First-principles data

sinoite (disilicon dinitride oxide), oxygen–silicon divacancy (Va_O–Va_Si), q = -2 / DFT-r2SCAN (remark: such values missed their lab check; the frozen core may make Si's shifts 10 to 20% too large) / Si 2p XPS binding energy shift from the pristine host (initial-state approximation, one atom 2.8 Å away from the defect center): 0.23 eV / Si 2p XPS binding energy shift from the pristine host (initial-state approximation, one atom 3.0 Å away from the defect center): -2.37 eV / initial-state chemical shift of the Si 2p binding energy with respect to the defect-free host, averaged over 2 atoms located 3.2 Å from the center of the defect: -2.40 eV / initial-state chemical shift of the Si 2p binding energy with respect to the defect-free host, averaged over 2 atoms located 3.3 Å from the center of the defect: -2.44 eV / Si 2p XPS binding energy shift from the pristine host (initial-state approximation, one atom 3.5 Å away from the defect center): -2.33 eV / Si 2p XPS binding energy shift from the pristine host (initial-state approximation, one atom 3.8 Å away from the defect center): -0.65 eV
rutile SnO2 (space group P42/mnm), N on O's site, charge 0, spin 1/2, about C2v symmetry, nucleus: Sn with 6 O at 2.04 to 2.07 Å, 4.7 Å from the atom with the most spin / PBEsol on HSE06 geometries / spin density integrated over the atom's Voronoi cell: -0.001 electrons
SiH₂I₂ on the bare rhodium (111) surface, coverage 1.01 per nm², reacted: split into SiH (on Rh), H (on Rh) and 2 × I (on Rh), 1 Si-H and 2 I-Si bonds opened / r2SCAN+rVV10 (remark: this method missed its lab check) / energy of reactive adsorption from the gas phase, negative for exothermic adsorption: -6.05 eV
non-crystalline In–Ga–Zn oxide with [In]:[Ga]:[Zn] = 1:2:1, In atom (bonded to 5 O and 1 H; to 5 O without the defect; 2.13 Å from the defect) at interstitial H (charge -1; as H on metal; nearest metals Ga at 1.7 Å, In at 2.1 Å, In at 2.4 Å, Zn at 2.8 Å and In at 3.0 Å) / DFT-r2SCAN (remark: such values missed their lab check, which had only other elements; a learned potential made the glass; usually not the lowest form at this charge; includes a lasting rearrangement of the glass; the sign means little, as η is near 1) / quadrupole coupling constant C_Q of ¹¹⁵In: -219 MHz / asymmetry ηQ of the quadrupole coupling tensor: 0.97
aluminum (space group Fm3̄m), Pt on Al's site at the coherent twin boundary on (111), bulk site taken as the zero of energy / r2SCAN (VASP) (remark: not checked against measurements) / E_site at d = 0.0 Å from the fault center (hexagonal layer): -0.006 eV / relative energy of the site with local cubic stacking at a distance of 2.3 Å from the middle of the fault: 0.124 eV / relative energy of the site with local cubic stacking at a distance of 4.6 Å from the middle of the fault: -0.027 eV / relative energy of the site with local cubic stacking at a distance of 6.9 Å from the middle of the fault: 0.004 eV
hydroxylated α-Al2O3(0001), with 15.3 bridging OH per nm², reaction O-H* + WCl5 → O-WCl4* + HCl (first ligand exchange), 1.37 nm² cell / r2SCAN+rVV10 (remark: not checked against measurements) / adsorption energy before reaction, E(adsorbed) − E(separated): -1.50 eV / ΔE_rxn from the separated reactants to the separated products: -1.22 eV
amorphous SiO₂ slab bearing 4.1 OH per square nanometer of surface, gain peak (mostly the antisymmetric deformation of CH3 bonded to Si) in the infrared difference spectrum (after less before, reacting groups only, field normal to the surface, 20 cm-1 line width) of the step O-H* + SiMe3Cl → O-SiMe3* + HCl, lateral cell size 1.5 nm² / r2SCAN+rVV10 (remark: such values missed their lab check in r2SCAN+rVV10; one small patch, and a learned potential made the glass; the product may have lower forms) / harmonic wavenumber: 1446 cm-1
H-covered Si(110) surface, apart from the reacting sites, reaction SiCl4(g) → SiCl3* + Cl* (dissociative adsorption) at two top atoms that surface each other across a trough (bare Si and bare Si), 1.25 nm² slab cell / r2SCAN+rVV10 (remark: not checked against measurements) / adsorption energy before reaction, E(adsorbed) − E(separated): -0.32 eV / E_rxn (product vs. separated reactants): -2.21 eV
interstitial oxygen in a monoclinic HfO₂(010) stack between TiN(001) electrodes, 2.1 Å from the outermost electrode layer at interface 1, areal density 9.4×10¹³ cm⁻² / LAK (remark: one site in one model; the defect moves or rebonds away from this site; includes another atom's leaving its site; includes a wider rearrangement of the stack; only its sign was checked against measurements) / ΔΦB,n (> 0 when the effective work function increases): 0.62 eV
dissociation of adsorbed CH₃C(O)CC(CH₃)O into adsorbed CH₃C(O)CC(CH₂)O and H on Ir(211) / rev-vdW-DF2 (remark: not checked against measurements) / surface reaction energy ΔE, each adsorbate in its own cell: -0.12 eV
interstitial H at the Σ3 (111)[1-10] symmetric tilt grain boundary in CsCl-type NiAl, most stable site, one solute atom per 0.57 nm² / DFT-r2SCAN / distance from the H solute to the nearest Ni atom: 1.59 angstrom / distance from the H solute to the nearest Al atom: 2.12 angstrom / Q_Bader(H solute): -0.55 e / Voronoi volume of the H solute: 8.1 Å3
rock salt magnesium oxide, As incorporated on the O sublattice (As_O), uncharged, spin moment 1 μB per defect, 1e20 defects per cm³ / HSE06 (partly with r2SCAN force constants) + T-matrix and Boltzmann transport (remark: the same calculation in r2SCAN missed its lab check; leaves out scattering by the defect's spin or reorientation) / average phonon-defect scattering rate at 2 THz due to force-constant changes only: 2.3 ns⁻¹ / average phonon-defect scattering rate at 3 THz due to force-constant changes only: 17 ns⁻¹ / average phonon-defect scattering rate at 4 THz due to force-constant changes only: 90 ns⁻¹ / average phonon-defect scattering rate at 6 THz due to force-constant changes only: 440 ns⁻¹ / average phonon-defect scattering rate at 8 THz due to force-constant changes only: 210 ns⁻¹ / average phonon-defect scattering rate at 12 THz due to force-constant changes only: 280 ns⁻¹
one oxygen atom on free-standing single-layer hexagonal BN containing a single nitrogen vacancy, the relaxed defect's two sides differ, and one is called the upper / r2SCAN+rVV10 (remark: r2SCAN+rVV10 missed the one such barrier measured) / saddle-point energy for passage through the sheet relative to the isolated atom: -9.06 eV / energy relative to ½ O2 (at the transition state for passing through): -6.25 eV / energy relative to an adatom on the pristine sheet (at the transition state for passing through): -7.51 eV
post-reaction complex of the abstraction NbF₅ + SiCl₃ → NbF₄ + SiCl₃F in the gas phase, calculated as a doublet / PBE0-D3(BJ)//ωB97X-D3(BJ) (remark: not checked against measurements) / relative enthalpy at 298 K (vs. separated reactants): -132.6 kJ/mol
ordered Hf₀.₅Zr₀.₅O₂ (space group Pc), vacant Zr site (Va_Zr), total spin moment of 0 μB in the -2 charge state and 1 μB in the -3 charge state, with a metastable structure in the -3 charge state / DFT-HSE06 (remark: a lower electronic state was found; one charge is never the lowest (negative U); one vibration describes it poorly; such values missed their lab check) / Huang–Rhys factor on the q = -2 potential energy surface, starting from the q = -3 structure: 32 / effective harmonic phonon energy of the q = -2 potential energy curve in the -2/-3 configuration coordinate diagram: 88 meV / effective harmonic phonon energy of the q = -3 potential energy curve in the -2/-3 configuration coordinate diagram: 47 meV
gas-phase dissociative electron attachment e⁻ + MoCl(OEt) → Mo(OEt) + Cl⁻ / B2GP-PLYP-D3(BJ)//ωB97X-D3(BJ) (remark: not checked against measurements) / 0 K thermochemical threshold energy: 0.88 eV
In2O3 (Ia-3) with Al on 1.56% of the In sites (4.8×10²⁰ cm⁻³), periodic array of neutral dopants, site beside 6 O, at the undoped r2SCAN lattice, site symmetry -3, no spin-orbit coupling / TASK on r2SCAN geometries (remark: not checked against measurements; another form is close in energy, and other methods may prefer it) / number of free carriers each dopant contributes to the host bands: 0.00
Cl-loss channel forming MoH₂Cl₂⁻ in DEA to gaseous MoH₂Cl₃ / r2SCAN-D4//ωB97X-D3(BJ) (remark: not checked against measurements) / 0 K thermochemical threshold energy: 1.11 eV
CH₃C(CH₂)N* + O* → CH₃C(CH)N* + OH* on Mo(111) / rev-vdW-DF2 (remark: not checked against measurements) / surface reaction energy ΔE, each adsorbate in its own cell: -0.01 eV
acetone adsorbed on 4H-SiC(0001), with one OH on each top Si atom, associative (non-dissociative) adsorption at 1.02 nm⁻² / ωB97M-V//r2SCAN+rVV10 (remark: not checked against measurements; an idealized termination) / adsorption energy E_ads (negative = exothermic): -0.46 eV
dissociative ionization of gaseous PtI₂ into PtI + I⁺ + 2 e⁻ by electron impact / CCSD(T)//ωB97X-D3(BJ) (remark: not checked against measurements; includes a large, rough spin-orbit shift) / 0 K thermochemical threshold energy: 12.82 eV
ligand redistribution NiCl₂(g) + BH₃(g) → NiHCl(g) + BH₂Cl(g) / r2SCAN-D4//ωB97X-D3(BJ) (remark: not checked against measurements) / enthalpy change from reactants to products at 298 K: 55.8 kJ/mol
O⁻ + VH₂⁺ (rearranged) ion-pair channel of gas-phase V(O)H₂ under electron impact / B2GP-PLYP-D3(BJ)//ωB97X-D3(BJ) (remark: not checked against measurements; an electronic state is unsure) / 0 K thermochemical threshold energy: 11.87 eV
amorphous InGaZnO4, O atom (bonded to 2 In and 2 Zn; 4.00 Å from the defect) at interstitial H (charge +1; as a hydroxyl; nearest metals Ga at 2.5 Å, Zn at 2.5 Å, Zn at 2.5 Å, Zn at 2.6 Å and Ga at 3.0 Å) / HSE06 on r2SCAN geometries (remark: such values missed their lab check; a learned potential made the glass; the sign means little, as η is near 1) / C_Q(¹⁷O): -2.36 MHz
tungsten disilicide, step along [1-11] on the (110) surface, C11b structure, unreconstructed, one layer high, from the vicinal (2 1 -1) surface with terraces 5.9 Å wide, second lowest-energy edge termination in PBEsol at midway chemical potentials, whose least coordinated atom is Si with 5 neighbours, with 1 more Si atom per period than the crystal and its terraces would have / LDA on rescaled PBEsol geometries (remark: such dipoles came out smaller than the few measured ones) / step-induced dipole moment μ per edge repeat (μ > 0 lowers the work function): -0.502 D
potassium–antimony neutral-atom pair in isolation, lowest-energy electronic solution found, vs. two non-interacting atoms / scalar-relativistic LDA (remark: not checked against measurements) / interaction energy at a separation of 2 Å: 3.210 eV / interaction energy at a separation of 2.2 Å: 1.301 eV / interaction energy at a separation of 2.4 Å: 0.077 eV / interaction energy at a separation of 2.6 Å: -0.692 eV / interaction energy at a separation of 2.8 Å: -1.248 eV
a-Ga₂O₃ with interstitial F, fluoride site in the -1 state, F bound to 2 Ga (1.86, 2.23 Å), EF at the CB edge, ref. ½F₂ / DFT-HSE06 (remark: a learned potential made the glass; not checked against measurements; one site in one model) / E^f (q = -1): -3.42 eV
the gas-phase dissociative ionization e⁻ + TeO2F → TeOF⁺ + O + 2 e⁻ / B2GP-PLYP-D3(BJ)//ωB97X-D3(BJ) (remark: not checked against measurements) / 0 K thermochemical threshold energy: 11.65 eV
clean W(110), surface W atom (bonded to H and 10 W; level with the adsorbate-free surface's top heavy atom; one of 3 alike) beside adsorbed atomic H, areal coverage of 0.88 per square nanometer / PBEsol ΔSCF on r2SCAN+rVV10 geometries (remark: its lab check passed, but had no case like this) / W 4f7/2 binding energy (referenced to the Fermi level, calibrated to one measured line): 31.24 eV / W 4f7/2 CLS relative to the substrate component: -0.15 eV
gas-phase abstraction MoHCp(CO)3 + OH → MoCp(CO)3 + H2O / ωB97X-D3(BJ) / Hirshfeld stockholder charge on the first product's molybdenum atom: 0.32 e / O-H bond length in the second product (bond formed by the reaction): 0.96 angstrom / Mayer bond order between the newly bonded O and H atoms in the second product: 1.00 / O Hirshfeld charge (product 2): -0.33 e
third transition state in the aqueous cleavage of the Si-Si bond of Si(SiH3)2(OH)-SiH3 (a cluster model of silicon) by water (helped by NH3), 3 further explicit waters, etchant at 1 mol/L, associative path; at this point: H transfer / B3LYP-D4/C-PCM / silicon–silicon separation along the bond to the leaving group: 4.002 angstrom / unsigned wavenumber of the imaginary mode: 1003 cm-1
cobalt disilicide (space group Fm3̄m), (210) surface, outer planes as cut: Co/Si2/Co/Si2 at depths of 0.0/0.6/1.2/1.8 Å / rev-vdW-DF2 (remark: not checked against measurements) / work function Φ: 4.63 eV [experiment: CoSi2 (Fm-3m): work function 4.4 eV]